Simulation summary

Q: What does DFT (PBEsol) give for the band of the scissor of SiH2 bonded to Cl and O (mixed with the wag of SiH2 bonded to Cl and O; one mode per cell) at the reacting site after the step O-H* + SiH2Cl2 → O-SiH2Cl* + HCl on hydroxylated α-Al2O3(0001) with a bridging OH density of 15.3 nm⁻² (1.4 nm² cell) (remark: not checked against measurements; the product may have lower forms)?
A: The per-cell infrared absorption intensity for light polarized normal to the surface is 80 km/mol.

Q: What does r²SCAN+rVV10 give for the reaction [C5H7O2]* + Ru(cymene)(chd) → [C5H7O2]Ru(cymene)* + chd (Ru(cymene)(chd) = (1,3-cyclohexadiene)(p-cymene)ruthenium) at a full inhibitor layer of acetylacetone (enol) (bound by Hacac + NH2* → C5H7O2* + NH3; 3.4 per nm²) on amorphous Si3N4 with 4.3 NH2 and 4.3 NH per 100 Å² of surface (1.16 nm² cell) (remark: not checked against measurements; its edge-sharing tetrahedra may be unusually reactive; one patch of a glass that a learned potential made; the slab has a lower form)?
A: The net reaction energy with reactants and products at infinite separation is 2.24 eV.

Q: What does optB88-vdW//rev-vdW-DF2 give for CH3N(CH3)CH2CN(CH3)CH3 adsorbed on the Al/Ni-terminated NiAl(110) surface (remark: the same calculation in rev-vdW-DF2 missed its lab check)?
A: The formation energy relative to CH4(g), NH3(g) and H2(g) is 5.25 eV.

Task: estimate the r²SCAN + harmonic transition-state theory result for F migration by the interstitial mechanism in TiSi2 (Cmcm) (in the fastest direction, along [001]) (remark: not checked against measurements; most of the impurity would be trapped at vacancies, so a measured diffusivity would be lower).
Answer: log₁₀[D(100 °C)/(m² s⁻¹)] -12.2, log₁₀[D(400 °C)/(m² s⁻¹)] -9.8, log₁₀[D(800 °C)/(m² s⁻¹)] -8.7, effective activation energy of diffusivity, −k_B d(ln D)/d(1/T), at 400 °C 0.40 eV and log10 of the diffusion pre-exponential factor D_0 (m²/s) at 400 °C -6.8

Task: estimate the scalar-relativistic LDA result for an isolated pair of neutral Li and In atoms (lowest electronic state found, head-on collision, by centre-of-mass energy) (remark: not checked against measurements).
Answer: closest-approach distance at 1 eV 1.827 Å, closest-approach distance at 3 eV 1.600 Å, closest-approach distance at 10 eV 1.291 Å, closest-approach distance at 30 eV 1.013 Å, closest-approach distance at 100 eV 0.745 Å and closest-approach distance at 300 eV 0.518 Å

Task: estimate the ωB97M-V//ωB97X-D3(BJ) result for gaseous AlMe(nPr) (name: methyl(propyl)aluminium) (remark: not checked against measurements).
Answer: vertical ionization energy 6.67 eV, electron affinity (vertical) 0.59 eV, adiabatic electron affinity (AEA) 1.02 eV and vertical photodetachment energy of the anion 1.22 eV

Q: What does HSE06 + transition-state theory with a kT/h prefactor give for regular network Al-O bond near the interface of a-In3GaZn2O8 with an a-Al2O3 overlayer (0.1 Å into the amorphous In3GaZn2O8 from interface 1, total charge 0, reaction: Al-O + H2 → Al-H + H-O) (remark: one path at one site in one model; not checked against measurements)?
A: The log10 of the zero-point-energy-corrected forward reaction frequency in Hz (s⁻¹) at 125 °C is -14.7, the log10 of the zero-point-energy-corrected forward reaction frequency in Hz (s⁻¹) at 400 °C is -3.2, the log10(k_rev/s⁻¹) with zero-point energy correction at 125 °C is 0.7 and the log10(k_rev/s⁻¹) with zero-point energy correction at 400 °C is 5.9.

Task: estimate the r²SCAN-D4//ωB97X-D3(BJ) result for the gas-phase dissociative electron attachment e⁻ + BCl2(NEtMe) → BCl2 + NEtMe⁻ (remark: not checked against measurements).
Answer: thermochemical threshold E_th(0 K) 4.42 eV

Task: estimate the transition-state theory on r²SCAN+rVV10 (no better than guessing on published processes) result for the initial uptake of bis(tert-butylimido)bis(dimethylamido)molybdenum after the inhibitor acetic acid (100 Pa; a layer with a one-molecule gap in each cell wherever it stays) on clean molybdenum (110) versus OH-terminated amorphous SiO2 (4.1 OH/nm²) (precursor at 10 Pa) (remark: this method missed its lab check on sticking probabilities; first steps on ideal surfaces, not a film's selectivity; one patch of a glass that a learned potential made; the slab has a lower form; this approach missed its lab check on selectivity; uptake on SiO2 is rough).
Answer: log10[uptake rate on Mo(110) / uptake rate on SiO2] at 150 °C -13.4

Task: estimate the DD-RSH-CAM result for interstitial B in diamond cubic Si (Fd-3m) (remark: a lower state may be missing; the guest may have taken a host atom's site; a further charge may be stable; this method missed its lab check).
Answer: maximum stable charge state, q_max 1 e

Q: What does RPBE on r²SCAN+rVV10 geometries give for a lone platinum (Pt) atom on free-standing monolayer h-BN with an isolated B vacancy, lattice stretched 2% in both in-plane directions (remark: not checked against measurements; leaving the opening costs more)?
A: The cross-layer diffusion barrier starting at the landing site is 1.20 eV.

Q: What does HSE06 on r²SCAN geometries give for a Ga atom (bonded to 5 O; 3.77 Å from the defect) at an O vacancy holding one H (charge -1; as H on metal; the missing O was bonded to 3 Ga; nearest metals Ga at 1.3 Å, Ga at 1.8 Å, Ga at 2.5 Å, Ga at 3.0 Å and Ga at 3.1 Å) in amorphous Ga2O3 (remark: such values missed their lab check; a learned potential made the glass; metals trap two of the electrons, and in HSE06 such forms are almost never as stable as charge +1)?
A: The ⁷¹Ga QCC (C_Q) is -15.4 MHz.

Q: What does DFT (r2SCAN) give for interstitial C at the coincidence interface of tetragonal WSi2(110) with Ti-terminated TiN(111) (most stable site, one solute atom per 0.71 nm², matched at 4:9 surface cells, rotated by 0.2°, TiN strained by 1.2% and 0.4%) (remark: an idealized interface, with no sites tried inside the TiN)?
A: The shortest C–Si interatomic distance involving the solute is 1.84 Å, the shortest C–Ti interatomic distance involving the solute is 2.12 Å, the shortest C–W interatomic distance involving the solute is 2.46 Å, the Bader charge of the C solute is -2.49 e and the C solute Voronoi volume is 9.5 Å³.

Task: estimate the rev-vdW-DF2 result for single Cu atom on free-standing ML 1H-TaS2 with one empty S column (at the transition state for passing through).
Answer: normal distance to the central plane of the 2D layer 0.00 Å, Cu Bader charge -0.50 e, Hirshfeld magnetic moment of Cu 0.00 μB, net magnetic moment (spin) 0 μB, d_min(Cu–Ta) 2.42 Å and sheet distortion energy (E_dist) 0.82 eV

Q: What does PBE0-D3(BJ)//ωB97X-D3(BJ) give for gas-phase negative ion formation via e⁻ + PH2(SH) → PH(SH)⁻ + H (remark: not checked against measurements)?
A: The thermochemical threshold E_th(0 K) is 1.82 eV.

Q: What does HISS give for interstitial O2 in amorphous In-Zn-O (In:Zn = 2:1) (at a site beside a void where it rests at charge 0 as a triplet O2 molecule, with O bonded to Zn at 2.33 Å, and O bonded to Zn at 2.35 Å, Fermi level at the conduction band minimum, against O2 gas) (remark: a learned potential made the glass; not checked against measurements, and a related check on crystals missed; without dispersion; one site in one model)?
A: The defect formation energy, q = 0 is 1.25 eV.